First-principles data

harmonic transition-state theory on rev-vdW-DF2 gives the reaction H2O* → OH* + H* on Ir(111) precovered with 1.9 hfac per nm² (1.61 nm² cell, hfac: hexafluoroacetylacetonate) (remark: this method missed its lab check on clean surfaces' barriers; the layer rearranges into a higher form than its reference, and a lower one may exist) a log10 of the forward rate constant in s⁻¹ (200 °C) of 3.6, a log10 of the forward rate constant in s⁻¹ (300 °C) of 5.2, a log10 of the forward rate constant in s⁻¹ (400 °C) of 6.4 and a log10 of the backward rate constant in s⁻¹ (300 °C, per site at unit coverages) of 8.5.
harmonic transition-state theory on r2SCAN+rVV10//rev-vdW-DF2 predicts that the Si₂H₆* → SiH₃SiH₂* + H* step on Si-terminated Mo₃Si(110) at a PF₃ precoverage of 3.7 nm⁻² (1.35 nm² cell) (remark: the same calculation in rev-vdW-DF2 missed its lab check on clean surfaces' barriers; the layer rearranges into a higher form than its reference, and a lower one may exist) has a log10 of the forward rate constant in s⁻¹ (200 °C) of 12.2, a log10 of the forward rate constant in s⁻¹ (300 °C) of 12.4, a log10 of the forward rate constant in s⁻¹ (400 °C) of 12.6, a log10 of the backward rate constant in s⁻¹ (300 °C, per site at unit coverages) of 7.5 and a log10 of the reaction probability per collision from the gas (300 °C, if the layer doesn't block it) of 0.0.
harmonic transition-state theory on rev-vdW-DF2 predicts that *CH₃C(CH₂)N decomposition to *CH₃CN + *CH₂ over the Si-terminated (111) facet of CoSi₂ already covered by 2.7 Co adatoms per nm² (1.12 nm² cell) (remark: this method missed its lab check on clean surfaces' barriers) has a log10 of the forward rate constant in s⁻¹ (200 °C) of -0.3, a log10 of the forward rate constant in s⁻¹ (300 °C) of 2.1, a log10 of the forward rate constant in s⁻¹ (400 °C) of 3.9 and a log10 of the backward rate constant in s⁻¹ (300 °C, per site at unit coverages) of 5.5.
harmonic transition-state theory on r2SCAN+rVV10//rev-vdW-DF2 predicts that Ru(c-CH₂CHCHCHCHCH)(CO)₃* → Ru(CO)₃* + c-CH₂CHCHCHCHCH* on Ru(101̄5) (remark: the same calculation in rev-vdW-DF2 missed its lab check on barriers; an adsorbate's ring lies on the surface, and has nearly left its metal) has a log10 of the forward rate constant in s⁻¹ (200 °C) of 9.1, a log10 of the forward rate constant in s⁻¹ (300 °C) of 9.8 and a log10 of the forward rate constant in s⁻¹ (400 °C) of 10.3.
harmonic transition-state theory on RPBE//rev-vdW-DF2 predicts that the reaction CH3OH* → CH3O* + H* on Mo(321) precovered with 9.0 CO per nm² (1.11 nm² cell) (remark: the layer has a lower arrangement that the search missed; the layer rearranges into a higher form than its reference, and a lower one may exist; the search may have missed a lower arrangement of the layer) has a log10 of the forward rate constant in s⁻¹ (200 °C) of 6.2, a log10 of the forward rate constant in s⁻¹ (300 °C) of 7.4 and a log10 of the forward rate constant in s⁻¹ (400 °C) of 8.3.
harmonic transition-state theory on optB88-vdW//rev-vdW-DF2 predicts that the step WOCl₄* + H* -> WOCl₃* + HCl* on Si-terminated tetragonal WSi₂(112) at 7.2 H per nm² precoverage (1.24 nm² cell) (remark: the same calculation in rev-vdW-DF2 missed its lab check on clean surfaces' barriers; the layer rearranges into a higher form than its reference, and a lower one may exist; the barrier may be too high, as the path starts above the reactants' lowest state; the barrier may be too low, as DFT didn't follow the whole path; DFT didn't follow the whole path; may be too fast, as any rise to the separated fragments isn't counted; further bonds break past the saddle) has a log10 of the forward rate constant in s⁻¹ (200 °C, per site at unit coverages) of -8.5, a log10 of the forward rate constant in s⁻¹ (300 °C, per site at unit coverages) of -4.7 and a log10 of the forward rate constant in s⁻¹ (400 °C, per site at unit coverages) of -2.0.
harmonic transition-state theory on r2SCAN+rVV10//rev-vdW-DF2 gives the reaction Al(CH3)2* + CuI* → Al(CH3)2I* + Cu* on Al/Cu-terminated θ-CuAl2(101) (remark: the same calculation in rev-vdW-DF2 missed its lab check on barriers) a log10 of the forward rate constant in s⁻¹ (200 °C, per site at unit coverages) of 5.9, a log10 of the forward rate constant in s⁻¹ (300 °C, per site at unit coverages) of 6.8 and a log10 of the forward rate constant in s⁻¹ (400 °C, per site at unit coverages) of 7.4.
harmonic transition-state theory on RPBE//rev-vdW-DF2 gives the reaction Ru(C6H6)(chd)* → Ru(chd)* + C6H6* on Al-terminated RuAl(100) precovered with 1.9 CH3CH(CH2)CH3 per nm² (1.61 nm² cell, chd: 1,3-cyclohexadiene) (remark: only an estimate, as no saddle converged; may be too fast, as any rise to the separated fragments isn't counted; the reactant is unbound in this method, so this means little) a log10 of the forward rate constant in s⁻¹ (200 °C) of -3.2, a log10 of the forward rate constant in s⁻¹ (300 °C) of -0.2 and a log10 of the forward rate constant in s⁻¹ (400 °C) of 1.9.
harmonic transition-state theory on RPBE//rev-vdW-DF2 predicts that bond scission in CH₃N(CH₃)CH₂CH* to give N(CH₃)₂* and CH₂CH* on NiSi(010) with a mixed Ni–Si termination (axis convention b < a < c) has a log10 of the forward rate constant in s⁻¹ (200 °C) of 4.6, a log10 of the forward rate constant in s⁻¹ (300 °C) of 6.3, a log10 of the forward rate constant in s⁻¹ (400 °C) of 7.5 and a log10 of the backward rate constant in s⁻¹ (300 °C, per site at unit coverages) of 2.3.
harmonic transition-state theory on rev-vdW-DF2 gives the reaction ZrF₄* + AlI₂* → AlFI₂* + ZrF₃* on D0₂₃-structured ZrAl₃(110) with Al termination (remark: this method missed its lab check on barriers) a log10 of the forward rate constant in s⁻¹ (200 °C, per site at unit coverages) of 4.5, a log10 of the forward rate constant in s⁻¹ (300 °C, per site at unit coverages) of 6.1, a log10 of the forward rate constant in s⁻¹ (400 °C, per site at unit coverages) of 7.2 and a log10 of the backward rate constant in s⁻¹ (300 °C, per site at unit coverages) of 10.4.
harmonic transition-state theory on RPBE//rev-vdW-DF2 predicts that the elementary step 1,3-cyclohexadiene* → cyclo[CH₂CHCHCHCHCH]* + H* over Cu(111) (chd: 1,3-cyclohexadiene) (remark: the reactant is unbound in this method, so this means little) has a log10 of the forward rate constant in s⁻¹ (200 °C) of 2.6, a log10 of the forward rate constant in s⁻¹ (300 °C) of 4.3 and a log10 of the forward rate constant in s⁻¹ (400 °C) of 5.5.
harmonic transition-state theory on r2SCAN+rVV10//rev-vdW-DF2 gives the reaction Si2Cl6* → 2 SiCl3* on Si-terminated NbSi2(10-12) precovered with 3.3 N(CH3)2 per nm² (1.53 nm² cell) (remark: the same calculation in rev-vdW-DF2 missed its lab check on clean surfaces' barriers; an adsorbed state may be short-lived; the surface itself rearranges; the layer rearranges into a higher form than its reference, and a lower one may exist; the search may have missed a lower arrangement of the layer; a lower path, on which other bonds change too, may exist; only an estimate, as no saddle converged; may be too fast, as any rise to the separated fragments isn't counted) a log10 of the forward rate constant in s⁻¹ (200 °C) of -9.2, a log10 of the forward rate constant in s⁻¹ (300 °C) of -5.7 and a log10 of the forward rate constant in s⁻¹ (400 °C) of -3.2.
harmonic transition-state theory on r2SCAN+rVV10//rev-vdW-DF2 predicts that the reaction Zr(CH3O)(MeCp)(CH3)* → Zr(CH3O)(CH3)* + (MeCp)* on Si-terminated ZrSi2(021) (axes c < a < b) (remark: the same calculation in rev-vdW-DF2 missed its lab check on barriers) has a log10 of the forward rate constant in s⁻¹ (200 °C) of -6.8, a log10 of the forward rate constant in s⁻¹ (300 °C) of -2.8, a log10 of the forward rate constant in s⁻¹ (400 °C) of 0.0 and a log10 of the backward rate constant in s⁻¹ (300 °C, per site at unit coverages) of 2.5.
harmonic transition-state theory on r2SCAN+rVV10//rev-vdW-DF2 predicts that the surface reaction SiH₂CH₃_ads → CH₃_ads + SiH₂_ads over Pt(111) (remark: the same calculation in rev-vdW-DF2 missed its lab check on barriers; the path may rise further; only an estimate, as no saddle converged; further bonds break past the saddle) has a log10 of the forward rate constant in s⁻¹ (200 °C) of 11.8, a log10 of the forward rate constant in s⁻¹ (300 °C) of 11.8, a log10 of the forward rate constant in s⁻¹ (400 °C) of 11.8 and a log10 of the backward rate constant in s⁻¹ (300 °C, per site at unit coverages) of 6.0.
harmonic transition-state theory on RPBE//rev-vdW-DF2 gives the surface step SiH₄* → SiH₃* + H* on the Si-terminated (011) facet of MnP-structured RhSi (axis convention b < a < c) at 15.2 Si/nm² precoverage (1.58 nm² cell) (remark: the reactant is unbound in this method, so this means little) a log10 of the forward rate constant in s⁻¹ (200 °C) of 2.8, a log10 of the forward rate constant in s⁻¹ (300 °C) of 4.2 and a log10 of the forward rate constant in s⁻¹ (400 °C) of 5.2.
harmonic transition-state theory on optB88-vdW//rev-vdW-DF2 gives the reaction Rh(C2H4)2(acac)* → Rh(C2H4)2* + acac* on Rh(111) precovered with 5.1 C2H5 per nm² (1.57 nm² cell, acac: acetylacetonate) (remark: the same calculation in rev-vdW-DF2 missed its lab check on clean surfaces' barriers; DFT didn't follow the whole path; may be too fast, as any rise to the separated fragments isn't counted) a log10 of the forward rate constant in s⁻¹ (200 °C) of -16.3, a log10 of the forward rate constant in s⁻¹ (300 °C) of -11.2, a log10 of the forward rate constant in s⁻¹ (400 °C) of -7.5 and a log10 of the reaction probability per collision from the gas (300 °C, if the layer doesn't block it) of -21.0.
harmonic transition-state theory on RPBE//rev-vdW-DF2 predicts that the reaction AlH(CH₃)₂* → Al(CH₃)₂* + H* on Al/Ni-terminated NiAl(110) precovered with 2.4 (Cp) per nm² (1.64 nm² cell) (remark: the layer rearranges into a higher form than its reference, and a lower one may exist; the search may have missed a lower arrangement of the layer) has a log10 of the forward rate constant in s⁻¹ (200 °C) of 12.1, a log10 of the forward rate constant in s⁻¹ (300 °C) of 12.3, a log10 of the forward rate constant in s⁻¹ (400 °C) of 12.4 and a log10 of the backward rate constant in s⁻¹ (300 °C, per site at unit coverages) of 12.9.
harmonic transition-state theory on r2SCAN+rVV10//rev-vdW-DF2 gives the reaction Hf(MeCp)(NH)* + H* → Hf(NH)* + MeCpH* on Hf/N-terminated HfN(100) (MeCpH: 1-methylcyclopentadiene) (remark: the same calculation in rev-vdW-DF2 missed its lab check on barriers; the saddle is only one stage's, and another may be higher; a lower path, on which other bonds change too, may exist; DFT didn't follow the whole path) a log10 of the forward rate constant in s⁻¹ (200 °C, per site at unit coverages) of -13.6, a log10 of the forward rate constant in s⁻¹ (300 °C, per site at unit coverages) of -9.2, a log10 of the forward rate constant in s⁻¹ (400 °C, per site at unit coverages) of -6.1 and a log10 of the backward rate constant in s⁻¹ (300 °C, per site at unit coverages) of 7.8.
harmonic transition-state theory on r2SCAN+rVV10//rev-vdW-DF2 predicts that the reaction TiO(CH3CH(CH3)O)* → Ti(CH3CH(CH3)O)* + O* on N/Ti-terminated TiN(100) (remark: the same calculation in rev-vdW-DF2 missed its lab check on barriers) has a log10 of the forward rate constant in s⁻¹ (200 °C) of -16.8, a log10 of the forward rate constant in s⁻¹ (300 °C) of -11.5, a log10 of the forward rate constant in s⁻¹ (400 °C) of -7.8 and a log10 of the backward rate constant in s⁻¹ (300 °C, per site at unit coverages) of 8.4.
harmonic transition-state theory on RPBE//rev-vdW-DF2 predicts that the reaction AlI3* → AlI2* + I* on Al/Co-terminated CoAl(110) precovered with 14.3 Al per nm² (0.91 nm² cell) (remark: may be too fast, as any rise to the separated fragments isn't counted) has a log10 of the forward rate constant in s⁻¹ (200 °C) of 12.0, a log10 of the forward rate constant in s⁻¹ (300 °C) of 12.1, a log10 of the forward rate constant in s⁻¹ (400 °C) of 12.2 and a log10 of the reaction probability per collision from the gas (300 °C) of 0.0.
harmonic transition-state theory on optB88-vdW//rev-vdW-DF2 predicts that the reaction SiH3CH3* → CH3* + SiH3* on Ni-terminated δ-Ni2Si(100) (axes b < a < c) precovered with 5.7 Cl per nm² (1.05 nm² cell) (remark: the same calculation in rev-vdW-DF2 missed its lab check on clean surfaces' barriers; the layer rearranges into a higher form than its reference, and a lower one may exist; the barrier may be too low, as DFT didn't follow the whole path) has a log10 of the forward rate constant in s⁻¹ (200 °C) of -1.9, a log10 of the forward rate constant in s⁻¹ (300 °C) of 0.5, a log10 of the forward rate constant in s⁻¹ (400 °C) of 2.2, a log10 of the backward rate constant in s⁻¹ (300 °C, per site at unit coverages) of 2.8 and a log10 of the reaction probability per collision from the gas (300 °C, if the layer doesn't block it) of -4.1.
harmonic transition-state theory on rev-vdW-DF2 gives the reaction SiCl3F* → SiCl3* + F* on Si/Ti-terminated C54-TiSi2(131) (axes a < b < c) (remark: this method missed its lab check on barriers; the path may rise further; only an estimate, as no saddle converged; further bonds break past the saddle) a log10 of the forward rate constant in s⁻¹ (200 °C) of 11.0, a log10 of the forward rate constant in s⁻¹ (300 °C) of 11.2, a log10 of the forward rate constant in s⁻¹ (400 °C) of 11.3, a log10 of the backward rate constant in s⁻¹ (300 °C, per site at unit coverages) of -7.5 and a log10 of the reaction probability per collision from the gas (300 °C) of 0.0.
harmonic transition-state theory on optB88-vdW//rev-vdW-DF2 gives the reaction TiCp2* → Ti(cyclo[CCHCHCHCH])(Cp)* + H* on Si-terminated TiSi(210) (axes b < c < a) (remark: the same calculation in rev-vdW-DF2 missed its lab check on barriers; the surface itself rearranges) a log10 of the forward rate constant in s⁻¹ (200 °C) of 9.1, a log10 of the forward rate constant in s⁻¹ (300 °C) of 10.0 and a log10 of the forward rate constant in s⁻¹ (400 °C) of 10.6.
harmonic transition-state theory on RPBE//rev-vdW-DF2 gives the reaction AlH2(iPr-amd)* → AlH2* + iPr-amd* on Co(0001) (iPr-amd: N,N'-diisopropylacetamidinate) (remark: only an estimate, as no saddle converged; a reactant or product has no intact minimum; further bonds break past the saddle) a log10 of the forward rate constant in s⁻¹ (200 °C) of -12.0, a log10 of the forward rate constant in s⁻¹ (300 °C) of -7.9, a log10 of the forward rate constant in s⁻¹ (400 °C) of -5.0 and a log10 of the reaction probability per collision from the gas (300 °C) of -26.9.